Calculations on the 180° DW on (010) in o-Hf0.875Ce0.125O2 (Pca21) (phase flip of the tetragonal pattern, polar layers coincident across the wall, Pbca-like local stacking, a single random decoration of 168 lattice sites) with HSE06 on r2SCAN+rVV10 geometries (remark: not checked against measurements) yield a wall energy of -17 mJ/m². With r2SCAN+rVV10, we obtain for the (011) wall between head-to-tail 90° domains in the polar o-phase (Pca21) of Hf0.5Zr0.5O2 (a twin that exchanges b and c, by the operation (a,c,-b), cations ordered in planes that alternate along a) (remark: not checked against measurements) a wall energy of 612.2 mJ/m², a barrier for the whole wall to move one step (with oxygen staying in its cation tetrahedron) of 102.8 mJ/m², a field that removes the barrier for the whole wall to move at 0 K (with oxygen staying in its cation tetrahedron) of 8.4 MV/cm, a change in polarization across the wall (with oxygen staying in its cation tetrahedron) of 76.5 μC/cm² and an expansion across the wall of 6 pm.